Task: estimate the r²SCAN ΔSCF on HSE06 geometries result for an O atom (bonded to 2 Ga at 1.84 to 1.86 Å and 1 Zn at 2.06 Å; 2.6 Å from the defect's centre; 3.3 Å into the amorphous InGaZnO4 from the interface) at an O vacancy with 2 N in place of 2 O beside it (charge +5; spin moment 1 μB; 4.0 Å into the amorphous InGaZnO4 from the interface) in a stack of a-SiO₂ on a-InGaZnO₄ (model 2) (remark: atoms' shifts narrowly missed their lab check; one small model of the interface; the mean of any spin-split line; includes a wider rearrangement of the stack; an unsure alignment; atoms move off their sites; the defect has rebonded away from its first site).
Answer: EB(O 1s, with defect) − EB(O 1s, same atom without defect) 1.75 eV

Task: estimate the LAK ΔSCF on r²SCAN geometries result for an O atom (bonded to 2 Zr at 1.92 to 2.07 Å and 1 Ti at 2.07 Å; 3.3 Å from the defect's centre; 2.0 Å into the monoclinic ZrO2(010) from the electrode's outer plane) at Cl on O's site (2.3 Å into the monoclinic ZrO2(010) from the electrode's outer plane) in a stack of monoclinic ZrO2(010) between TiN(001) electrodes (remark: atoms' shifts narrowly missed their lab check; one small model of the interface; the stack has a lower, rebuilt form; includes a wider rearrangement of the stack; the stack's own moments are left out).
Answer: EB(O 1s, with defect) − EB(O 1s, same atom without defect) 0.65 eV

Task: estimate the PBEsol ΔSCF on r²SCAN geometries result for the complex formed by hydrogen in an interstitial position and silicon at the lanthanum position in hexagonal La₂O₃ (charge -2, atom: O with 1 Si at 1.72 Å and 3 La at 2.50 to 2.77 Å, 1.7 Å from the defect) (remark: such values missed their lab check).
Answer: O 1s core-level shift relative to the same site in the perfect crystal 0.46 eV and O 1s core-level binding energy shift relative to the average over O sites in the perfect crystal 0.59 eV

Q: What does PBEsol ΔSCF on HSE06 geometries give for an O atom (bonded to 3 Al at 1.80 to 1.81 Å; 2.7 Å from the defect's centre; 0.5 Å into the amorphous Al2O3 from the interface) at interstitial H (charge -1; 1.4 Å into the amorphous SiO2 from the interface) in a stack of non-crystalline Al₂O₃ layer over a non-crystalline SiO₂ underlayer (remark: atoms' shifts narrowly missed their lab check; one small model of the interface)?
A: The ΔEB(O 1s) referenced to the average line position inside the a-Al₂O₃ layer without the defect is -0.01 eV, the O 1s binding energy shift due to initial-state effects, relative to the line averaged over the interior of the amorphous Al₂O₃ before the defect is introduced is -0.13 eV and the final-state relaxation component of the oxygen 1s photoemission shift from the average line inside the amorphous Al₂O₃ before the defect is introduced is 0.12 eV.

Task: estimate the r²SCAN ΔSCF result for the O atom (of those within 4 Å) whose 1s level changes most at an O vacancy (charge +2) in amorphous gallium-zinc oxide (1:2 Ga:Zn) (remark: not checked against measurements; a learned potential made the glass; without the cell's charged background, about 0.2 eV higher per unit of positive charge; most sites include a lasting rearrangement of the glass).
Answer: O 1s XPS binding energy shift from the oxygen average of the defect-free film, mean of the 10 sites coordinated to 1 Ga and 3 Zn 0.29 eV

Task: estimate the r²SCAN ΔSCF on HSE06 geometries result for an O atom (bonded to 4 Hf at 2.05 to 2.64 Å; 3.0 Å from the defect's centre; 5.6 Å into the amorphous HfO2 from the other interface) at an O vacancy with added F (charge +1; 5.5 Å into the amorphous HfO2 from the interface) in a stack of amorphous HfO2 on amorphous In2O3 (remark: atoms' shifts narrowly missed their lab check; one small model of the interface; includes this model's interface dipole).
Answer: ΔEB(O 1s) referenced to the average line position inside the a-In₂O₃ layer without the defect 0.20 eV

Task: estimate the r²SCAN ΔSCF on HSE06 geometries result for an O atom (bonded to 2 Si at 1.64 to 1.66 Å with an angle of 144°; 3.7 Å from the defect's centre; 0.4 Å into the Si from the interface) at a Si dangling bond (backed by three Si, a model of the Pb1 centre) with added S (charge +1; at the interface) in a stack of SiO₂ on (001) silicon (remark: atoms' shifts narrowly missed their lab check; one small model of the interface; includes this model's interface dipole).
Answer: ΔEB(O 1s) referenced to the average line position inside the a-SiO₂ layer without the defect -0.97 eV

Task: estimate the HSE06 ΔSCF on r²SCAN+rVV10 geometries result for an O atom (bonded to C, and to 2 Hf of the surface) of intact adsorbed CoCp(CO)2 on bare monoclinic HfO2(001) (coverage 0.95 per nm²) (remark: not checked against measurements; the surface is metastable, as it has a lower form; a bond of the surface opens; less sure, as electrons probably drifted into a level that the hole pulls down).
Answer: core-level O 1s binding-energy shift (relative to O bonded to C in gaseous CoCp(CO)2) -1.48 eV